DFT results

Be5MgP4 (space group P2/m)
functional: r2SCAN, harmonic
minimum optical phonon frequency at q = 0 (r2SCAN, imaginary given as negative): 86 1/cm
highest Γ-point phonon frequency without LO-TO splitting (r2SCAN): 622 1/cm
softest cell-doubling zone-boundary phonon in r2SCAN (imaginary frequencies given as negative): 58 1/cm
r²SCAN minimum phonon frequency (negative if imaginary, otherwise set to 0): 0 1/cm
phonon cutoff frequency from r2SCAN: 629 1/cm
⟨ω_ph⟩ (r2SCAN): 353 1/cm

BiHfTaS6 (space group R3)
functional: r2SCAN+rVV10, harmonic
minimum optical phonon frequency at q = 0 (r2SCAN, imaginary given as negative): 29 1/cm
highest Γ-point phonon frequency without LO-TO splitting (r2SCAN): 361 1/cm
softest cell-doubling zone-boundary phonon in r2SCAN (imaginary frequencies given as negative): 24 1/cm
r²SCAN minimum phonon frequency (negative if imaginary, otherwise set to 0): 0 1/cm
phonon cutoff frequency from r2SCAN: 362 1/cm
⟨ω_ph⟩ (r2SCAN): 197 1/cm

PaRbSe3 (space group R-3m), element: Rb
functional: r2SCAN+rVV10, harmonic
minimum optical phonon frequency at q = 0 (r2SCAN, imaginary given as negative): -15 1/cm
highest Γ-point phonon frequency without LO-TO splitting (r2SCAN): 272 1/cm
softest cell-doubling zone-boundary phonon in r2SCAN (imaginary frequencies given as negative): -17 1/cm
r²SCAN minimum phonon frequency (negative if imaginary, otherwise set to 0): -17 1/cm
phonon cutoff frequency from r2SCAN: 287 1/cm

HgMgTl2F6 (space group Fm-3m)
functional: r2SCAN, harmonic
minimum optical phonon frequency at q = 0 (r2SCAN, imaginary given as negative): -27 1/cm
highest Γ-point phonon frequency without LO-TO splitting (r2SCAN): 492 1/cm
softest cell-doubling zone-boundary phonon in r2SCAN (imaginary frequencies given as negative): 17 1/cm
r²SCAN minimum phonon frequency (negative if imaginary, otherwise set to 0): -27 1/cm
phonon cutoff frequency from r2SCAN: 512 1/cm
wavenumber of the octahedral tilting mode at the r2SCAN level (negative when imaginary): -27 1/cm

TiMgN2 (space group R-3m)
functional: r2SCAN, harmonic
minimum optical phonon frequency at q = 0 (r2SCAN, imaginary given as negative): -49 1/cm
highest Γ-point phonon frequency without LO-TO splitting (r2SCAN): 697 1/cm
softest cell-doubling zone-boundary phonon in r2SCAN (imaginary frequencies given as negative): -99 1/cm
r²SCAN minimum phonon frequency (negative if imaginary, otherwise set to 0): -99 1/cm
phonon cutoff frequency from r2SCAN: 722 1/cm